Calculations on C₃HClS₃ (space group P2₁/c, #14) with PBEsol+D3 yield a calculated Eg of 2.3 eV.